## Ti4P3 (I-43d, cubic), As-on-P substitution, on 1 of 12 sublattice sites
mBEEF results
density of states N(E) averaged over approximately E_F ± 0.4 eV: 0.669 states/eV per atom

## Ag5Al4 (I4/mmm, tetragonal), neutral Al vacancy, 27-atom supercell, Al-rich conditions
r2SCAN meta-GGA results
formation energy: 0.11 eV